Calculated properties

PtNi2Ga3 in P4/mmm by HSE06 => formation energy -0.51 eV per atom
B2NP in Pmn21, No. 31 by RPA@r²SCAN => formation energy -0.38 eV per atom
Y2Pt3AuAl2 in P3m1 by TM (remark: doubtful: it includes the strain energy of another functional's geometry) => formation energy -0.98 eV per atom
vanadium gallium carbide V2GaC in R3m, No. 160 by PBEsol => formation energy -0.59 eV per atom
Y-Ru-Ni-Zn compound Y2RuNiZn in Imm2, No. 44 by MACE-MPA-0 (machine-learned potential) => formation energy -0.43 eV per atom
barium tantalum phosphide BaTa2P2 in I4/mmm, No. 139 by PBEsol => formation energy -0.82 eV per atom
cadmium lead nitride CdPbN2 in I-42d, No. 122 by HSE06 => formation energy 0.74 eV per atom
LaCu5 in F-43m by SOGGA => formation energy -0.08 eV per atom [observed: LaCu5 (P6/mmm): formation enthalpy -75.7 kJ/mol (298 K)]
K5H4Br in Immm, No. 71 by PET-MAD-S 1.6+D3(BJ) (machine-learned potential) => formation energy -0.66 eV per atom
indium yttrium gallium silicide In2Y6Ga3Si in I4mm, No. 107 by PBEsol => formation energy -0.59 eV per atom
Sr-Au-In-Sn compound SrAu2InSn in Imm2, No. 44 by r²SCAN => formation energy -0.52 eV per atom
Ti-Ni-Cu-Al compound TiNiCuAl in P63mc, No. 186 by PET-OMat-S (machine-learned potential) => formation energy -0.42 eV per atom
Cu-Ag compound CuAg in Fd-3m, No. 227 by HSE06 (remark: doubtful: it includes the strain energy of another functional's geometry) => formation energy 0.11 eV per atom
yttrium scandium copper oxide YScCu2O4 in P-3m1, No. 164 by r²SCAN => formation energy -2.56 eV per atom
BeZn2STe2 in P63mc by LDA => formation energy -0.51 eV per atom
Ti-Nb compound TiNb3 in Fm-3m, No. 225 by HSE06 (remark: doubtful: it includes the strain energy of another functional's geometry) => formation energy 0.08 eV per atom